Simulation summary

When CaAg2SiSeS3 (space group P1) is calculated with LDA (remark: doubtful: it relaxed to a cell whose proportions differ from the given one's by over 8%), the alloy formation enthalpy from the I222 parent compounds CaAg2SiSe4 and CaAg2SiS4 is 3.353 meV per atom.